First-principles data

formula; space group; case; method; remark; result
hexagonal Cl2 I1 Na1; P63/mmc, hexagonal; (10-10) surface plane, 11.4 Å thick layer; vdW-DF3-opt2; -; calculated electronic band gap 1.41 eV
tetragonal Nb3 Ti4; I4/mmm, tetragonal; (110) surface plane, 11.5 Å thick layer; r2SCAN+D3(BJ); -; WF 4.56 eV
trigonal Au2 In6 Sn1; P-3m1, trigonal; neutral tin vacancy (VSn), 36-atom simulation cell; HSE12s; -; near-Fermi-level density of states (DOS, window half-width ≈ 0.4 eV) 0.349 states/eV per atom
monoclinic Al5 Co2 Cu2 Ir1; C2/m, monoclinic; (010) surface plane, 8.0 Å thick layer; MS1; -; near-Fermi-level density of states (DOS, window half-width ≈ 0.2 eV) 0.537 states/eV per atom
Zr3Au2In; P4/mmm; Hf substituting for Zr (next to 4 Au, 4 In and 4 Zr), 1 in 12; GGA-PBEsol; -; substitutional energy 0.22 eV
orthorhombic Bi3 Cu4 Sb1 Sr4; Imm2, orthorhombic; -; r²SCAN; -; E_f -0.69 eV per atom
hexagonal Mg3 Pd2 Pt1 Zn3; P-62m, hexagonal; tin dopant on a zinc site (SnZn), 1/9 substitution; r2SCAN+SOC; doubtful: it includes the strain energy of another functional's geometry; substitutional energy 0.07 eV
mullite-type Bi2Al4O9; -; zinc dopant on a bismuth site (ZnBi), 1/4 substitution; r²SCAN; -; "lattice parameter a 7.703 angstrom; b 8.012 angstrom; cell parameter along the c axis 5.757 angstrom; mean dopant-site bond length (CN = 4) 1.985 angstrom; change in cell volume per atom -0.809 %"
tetragonal Ir1 Mg5 Pt4; P4/mmm, tetragonal; neutral iridium vacancy (VIr), 40-atom simulation cell, with respect to the elemental phases; mBEEF; doubtful: it includes the strain energy of another functional's geometry; formation enthalpy 0.46 eV
K2AuBr4; P4/mmm; neutral K vacancy, 28-atom cell; HSE; -; near-Fermi-level density of states (DOS, window half-width ≈ 0.4 eV) 0.293 states/eV per atom
rhombohedral Al1 Co1 Cu6; R-3m, rhombohedral; (11-20) surface plane, 10.1 Å thick layer; HISS; -; "near-Fermi-level density of states (DOS, window half-width ≈ 0.2 eV) 0.274 states/eV per atom; largest local magnetic moment (spin contribution) 1.959 Bohr magnetons"
4H-NbSe2; P-6m2; Sb substituting for Se (site 4 of 4), 1 in 24; BEEF-vdW; -; near-Fermi-level density of states (DOS, window half-width ≈ 0.4 eV) 0.783 states/eV per atom